[r2SCAN+rVV10] a single Rh adatom at an A step (with a square microfacet) of Re(0001): nearest-neighbor Re distance at the step foot = 2.56 Å, Bader charge at the step's foot = -0.41 e, absolute Hirshfeld spin magnetic moment at the base of the step = 0.00 Bohr magnetons